DFT results

Calculations on a Ga atom (bonded to 4 O; 3.87 Å from the defect) (the higher in shift of 2 such) at interstitial H (charge -1; as H on metal; nearest metals Zn at 1.8 Å, In at 1.9 Å, Zn at 2.5 Å, In at 3.4 Å and Zn at 3.5 Å) in a-InGaZnO₄ obtained at a quenching rate of 3 K ps⁻¹ with DFT-r2SCAN (remark: not checked against measurements; a learned potential made the glass; usually not the lowest form at this charge; includes a lasting rearrangement of the glass; without the cell's charged background, about 0.2 eV higher per unit of positive charge; with the core hole its sign may differ) yield a Ga 1s binding energy shift in the initial-state approximation, relative to the Ga mean in the pristine film of 0.10 eV and an initial-state Ga 1s core-level binding energy shift relative to the same atom in the defect-free structure of 0.10 eV.